Al$_{4}$NbZr (F$\bar{4}$3m) / PBEsol / density of states within about 0.2 eV of the Fermi energy: 0.382 states/eV per atom / shear modulus (VRH average): 97.35 GPa / Young's modulus (Voigt–Reuss–Hill average): 234.8 GPa / elastic stiffness constant C$_{11}$: 271.3 GPa / elastic stiffness constant C$_{12}$: 64.17 GPa / elastic stiffness constant C$_{44}$: 93.41 GPa
FeB-type hafnium monosilicide, [010], [100] shear strain component = +1.12% / optPBE-vdW / density of states within about 0.2 eV of the Fermi energy: 0.227 states/eV per atom / strain energy: 0.943 meV/atom / shear component of the stress tensor: 1.565 GPa
AsGa$_{3}$N$_{4}$ (R3m) / r2SCAN / density of states within about 0.2 eV of the Fermi energy: 0.476 states/eV per atom
V7Mo (I4/mmm) / HSE06 / density of states within about 0.2 eV of the Fermi energy: 1.109 states/eV per atom
GeSiTa$_{2}$ (Cmmm) / LDA / density of states within about 0.2 eV of the Fermi energy: 0.417 states/eV per atom / mean Fermi velocity ⟨v$_{F}$⟩: 7.425 10⁵ m/s
Cd$_{5}$Y (F$\bar{4}$3m) / r2SCAN / density of states within about 0.2 eV of the Fermi energy: 0.447 states/eV per atom
Hf$_{2}$In$_{2}$N (R$\bar{3}$m) / MS-B86bl / density of states within about 0.2 eV of the Fermi energy: 0.369 states/eV per atom
D1a Ni$_{4}$W / PBEsol / density of states within about 0.2 eV of the Fermi energy: 0.926 states/eV per atom / Drude ħω_p (rms average over x, y and z): 3.236 eV / unscreened plasma frequency along c: 3.871 eV / direction-averaged ρλ: 11.84 10⁻¹⁶ Ω m² / (ρλ)_ab: 14.37 10⁻¹⁶ Ω m² / ρλ figure of merit for c-axis transport: 8.757 10⁻¹⁶ Ω m²